{"compound": "Mg2TaN3", "space_group": "C2/c", "method": "DFT-PBEsol", "formation energy [eV/atom]": -1.22}